Q: What does r2SCAN+D3(BJ)+SOC give for Na2UF8 (I4/mmm, no. 139) (under biaxial strain of +1.2% in the (001) plane)?
A: The cell volume per atom is 14.3 A^3/atom.

Q: What does r2SCAN+D3(BJ) give for SbPSe4 (P-1, no. 2)?
A: The enthalpy of formation is -0.11 eV/atom.

Task: estimate the r²SCAN result for TaNiSi2 (Cmcm, no. 63) (with the lattice vectors of ZrNiSi2).
Answer: density of states within about 0.2 eV of the Fermi energy 0.436 states/eV per atom, Hill-averaged shear modulus G_H 47.36 GPa, isotropic Young's modulus in the Voigt–Reuss–Hill (VRH) scheme 125.9 GPa, ν_VRH 0.329, polycrystalline longitudinal sound velocity 4.692 km s⁻¹ and polycrystalline shear wave velocity 2.367 km s⁻¹

Q: What does r2SCAN+rVV10 give for V2Sn3SSe9 (P3m1) (on the lattice of Ta2Sn3SSe9)?
A: The density of states within about 0.4 eV of the Fermi energy is 0.366 states/eV per atom, the spin polarization ratio near the Fermi energy is 67.76 % and the maximum spin magnetic moment on a single atom is 1.504 μ_B.

Q: What does HSE06 give for magnesium metasilicate post-perovskite (external pressure of 1.5 GPa)?
A: The strong-absorption onset (α = 10 μm⁻¹) is 8.534 eV, the reflectivity at 589 nm is 6.828 %, the real part of the complex refractive index at 589 nm is 1.708, the extinction coefficient at 589 nm is 0.000, the real part of the complex refractive index at 193 nm is 1.839 and the extinction coefficient at 193 nm is 0.000.
As measured, MgSiO3 (amorphous) at ambient pressure has a refractive index of 1.5802 (at 589 nm, glass).

Q: What does evGW0@r2SCAN give for SrPbSn2O6 (P42/mcm)?
A: The computed band gap is 3.77 eV.

Q: What does LAK give for WC-type zirconium monotelluride?
A: The density of states within about 0.2 eV of the Fermi energy is 0.136 states/eV per atom.

Task: estimate the r2SCAN-L result for RbTlCu2H4 (F-43m, no. 216) (with the lattice vectors of RbKCu2H4).
Answer: electron effective mass 0.40 m_0

Q: What does r²SCAN give for Pb3S4 (Pbam, no. 55)?
A: The enthalpy of formation is -0.44 eV/atom.

Task: estimate the HSE06 result for Ba2Zn2PBiO (Cm, no. 8).
Answer: computed band gap 0.80 eV

Task: estimate the r²SCAN result for ordered CdS0.5Se0.25Te0.25 (C2, no. 5).
Answer: electron effective mass 0.11 m_0

Task: estimate the PBEsol result for CsKRhF6 (P3m1) (+1.5% shear strain between [0001] and [1-100]).
Answer: density of states within about 0.2 eV of the Fermi energy 0.862 states/eV per atom, spin polarization ratio near the Fermi energy -98.76 %, maximum spin magnetic moment on a single atom 0.532 μ_B, ΔE vs. the undeformed cell 0.098 meV/atom and τ 0.115 GPa